DFT (LDA) gives Sr2Pb4Sb3As (Cm) (remark: doubtful: it includes the strain energy of another functional's geometry) a formation energy per atom of -0.5 eV per atom.